When MnCo2Al3 [I4/mmm] is calculated with revTPSS, the DOS within ~0.4 eV of EF is 0.608 states/eV per atom, the spin polarization P close to the Fermi level is -52.53 % and the largest single-site spin moment (m_max) is 2.251 Bohr magnetons.

We ran r2SCAN on trigonal SrPbO2 (strontium lead oxide) [P-3m1, #164] and found that its heat of formation is -1.93 eV per atom.

We ran PBEsol on orthorhombic intermetallic MnFeZn4 [Immm, #71] (remark: without LO-TO splitting) and found that its maximum zone-center phonon frequency (no LO-TO splitting) is 262 cm-1.

We ran HSE06 on orthorhombic Mg2 Pb3 S3 Se2 [Imm2, #44] (ε_biax = +2% in the (001) plane) and found that its average volume per atom is 24.9 A^3/atom.

We ran r2SCAN on tetragonal CuMg2GaTe4 (copper magnesium gallium telluride) [I-42m, #121] (remark: doubtful) and found that its electron effective mass is 0.25 m_0.

As measured, unstrained Sr3Ru2O7 (I4/mmm) has a = 3.88, c = 20.68 Å. We ran r2SCAN on Ruddlesden–Popper bilayer strontium ruthenate [I4/mmm, #139] (ε_biax = -1.6% in the (001) plane) and found that its unit cell dimension a is 3.881 Å, its lattice constant c is 20.56 Å, its calculated density is 6.188 g/cc, its ⟨dNN⟩ is 2.112 Å, its shortest center-to-vertex distance in the O coordination polyhedron is 1.941 Å and its longest O bond length in the first coordination shell is 2.014 Å.

We ran rev-vdW-DF2 on SnPtO4 [Cmmm] (+1.5% biaxial strain in the (100) plane) and found that its energy relative to the unstrained structure is 7.939 meV per atom and its average in-plane stress (σxx + σyy)/2 (tensile > 0) is 7.373 GPa.

When CsNa2P [Fm-3m] is calculated with r2SCAN, the electron effective mass is 0.35 m_0.

When RbSc5Te4Se4 [Cm] is calculated with LDA, the theoretical Eg^dir is 0.594 eV.

We ran r2SCAN on cubic intermetallic Ru7Al [Fm-3m, #225] and found that its G_VRH is 149.4 GPa, its Hill-averaged Young's modulus is 384.3 GPa, its elastic constant C11 is 438.4 GPa, its elastic constant C12 is 229.6 GPa, its elastic constant C44 is 190.0 GPa and its Poisson's ratio (Voigt–Reuss–Hill average) is 0.286.

When rocksalt cadmium selenide (+3.6% [110]/[001] shear strain) is calculated with r2SCAN, the ⟨dNN⟩ is 2.846 Å, the shortest center-to-vertex distance in the Cd coordination polyhedron is 2.846 Å and the longest Cd bond length in the first coordination shell is 2.846 Å.

When orthorhombic Pb2CdSnTe4 (lead cadmium tin telluride) [F222, #22] is calculated with r2SCAN, the calculated density is 7.382 g/cc and the ⟨dNN⟩ is 3.101 Å.